Calculated properties

crystal  case  method  remark  result
interstitial C near the interface of SiO2 on 4H-SiC(11-20)  0.7 Å into the amorphous SiO2 from interface 2, bonded to 1 C + 1 O at charge +2, bonded to 1 O + 2 Si at charge -2  HSE  one site in one model; includes a wider rearrangement of the stack; this method missed its lab check  (+2/0) charge transition level above the VBM of 4H-SiC 1.03 eV; energy of the 4H-SiC CBM above the +2/0 transition level 2.11 eV; Et − Ev (+2/0), a-SiO2 3.15 eV; trap depth below the conduction band of amorphous SiO2, +2/0 transition 4.32 eV; (0/-1) charge transition level above the VBM of 4H-SiC 3.11 eV; energy of the 4H-SiC CBM above the 0/-1 transition level 0.03 eV
interstitial C near the interface of Al2O3 on 4H-SiC(0001)  4.4 Å into the amorphous Al2O3 from interface 2, the C face, (000-1), of 4H-SiC against Al2O3, bonded to 1 Al + 2 O at charge +2, bonded to 3 Al + 1 O at charge -2  HSE  one site in one model; includes a wider rearrangement of the stack; this method missed its lab check  (+2/0) charge transition level above the VBM of 4H-SiC 1.51 eV; energy of the 4H-SiC CBM above the +2/0 transition level 1.63 eV; Et − Ev (+2/0), a-Al2O3 3.55 eV; trap depth below the conduction band of amorphous Al2O3, +2/0 transition 1.89 eV; (0/-1) charge transition level above the VBM of 4H-SiC 1.85 eV; energy of the 4H-SiC CBM above the 0/-1 transition level 1.29 eV